Calculated properties

Formula, Space group, Theory, Remark, Result
BaMn2O4, P21/m, Boltzmann equation in the hybrid HSE06, -, "relative weight of the Wigner coherence term in κ_lat at 300 K (BTE with the HSE06 hybrid functional) 8.84 %; phonon ⟨Γ/ω⟩ at 300 K (HSE06, BTE) 3.19 %"
Hf(CN2)2, Pbcn, HSEsol, -, formation energy from the elements -0.58 eV atom⁻¹
CeIrSi3, I4mm, r2SCAN meta-GGA, -, K0 129 GPa
BaIn2P2, P21/m, r2SCAN meta-GGA, -, largest principal value of the r2SCAN BTE lattice thermal conductivity tensor at 300 K 4.41 W/m-K
NbSn(210) surface, P213, r2SCAN meta-GGA, perhaps lowered by a distortion, surface energy γ 1.48 J m-2
Ga2GeSe, I-42d, HSE06 hybrid DFT, -, "HSE06 lattice thermal conductivity in the a direction at 300 K from the phonon BTE 9.14 W/m-K; lattice thermal conductivity along the b axis at 300 K from the Boltzmann transport equation with HSE06 9.14 W/m-K; BTE-predicted c-direction phonon thermal conductivity κph at 300 K in HSE06 8.94 W/m-K; Λ at κ_cum/κL = 0.5 (HSE06 phonon BTE, 300 K) 85.7 nm; average isotopically pure lattice thermal conductivity at 300 K (BTE, HSE06) 9.27 W/m-K; fraction of the scattering of heat-carrying phonons arising from four-phonon (4ph) processes in an HSE06 Boltzmann transport calculation at 300 K 9.5 %"
KGaTe2, I-42d, HSE06 with spin-orbit coupling, -, "Eg,dir − Eg (HSE06+SOC) 0.00 eV; HSE06 energy gap without minus with spin-orbit interaction 0.15 eV"
MnIn2F6, P-1, r2SCAN+U, -, shear modulus 27 GPa; elastic modulus 71 GPa